DFT results

With DFT (r2SCAN), we obtain for a (112̄0) slab of Mn₆CN₂ [No. 162] (thickness t = 4.7 Å) (remark: doubtful) a specific surface energy of 1.8 J/m2.
With BLYP, we obtain for Zn-site Ga (GaZn) in Mg₂ZnS₂Se [No. 36] (1 of 8 replaced) (remark: doubtful: the moment doesn't fit the electron count, so bands are partly filled on this k-mesh) a total magnetization of the cell of 0.544 Bohr magnetons and a maximum spin magnetic moment on a single atom of 0.167 Bohr magnetons.